| formula | symmetry | system | functional | band gap of the r2SCAN starting point for G0W0 [eV] |
|---|---|---|---|---|
| CaMn2Sb2 | P-3m1 | start: r²SCAN | DFT (r²SCAN) | 0.42 |